DFT results

According to DFT (PBE), orthorhombic SrPbSc4O8 in Amm2, #38 has a theoretical smallest direct gap of 2.834 eV.